Mg2MoRh3 (P4/mmm); DFT-r2SCAN; mean Bader charge (Mg): 1.58 e; mean Bader charge (Mo): 0.81 e; mean Bader charge (Rh): -1.32 e
Na3Sc2MoO6 (C2/m); r2SCAN+U; field gradient Vzz (Sc): 2.08 ×10²¹ V/m²; field gradient's asymmetry (Sc): 0.01; quadrupole coupling size (Sc): 11.1 MHz; highest NQR line (Sc): 2.37 MHz; field gradient Vzz (Mo): 1.91 ×10²¹ V/m²; field gradient's asymmetry (Mo): 0.03
LaTeO4Cl (C2/m); DFT-r2SCAN; distance to the next valence band: 0.17 eV
Y3CoSi2 (Pnma); DFT-r2SCAN; energy of formation: -0.70 eV/atom
BaCu4TiO(PO4)4 (P4/nmm); DFT-r2SCAN; calculated least direct gap: 1.82 eV
Cd4TeSeS2 (I-42m); GW (G₀W₀@r2SCAN); calculated least direct gap: 1.82 eV; quasiparticle weight at valence top: 0.77; quasiparticle weight at conduction bottom: 0.80; calculated band gap with spin-orbit coupling: 1.68 eV; calculated least direct gap with spin-orbit coupling: 1.68 eV
Ca2La4Sb3N2 (I4/mmm); r2SCAN+rVV10; resistivity times mean free path along worst axis: 711 ×10⁻¹⁶ Ω m²
K2TlBiCl6 (R3); DFT-HSE06; calculated least direct gap: 3.92 eV; calculated band gap with spin-orbit coupling: 2.65 eV; calculated least direct gap with spin-orbit coupling: 2.68 eV